CdZnSeTe (P3m1, trigonal), (11-20)-oriented surface, 6.5 Å film by HSE06@PBE -> electron affinity 3.65 eV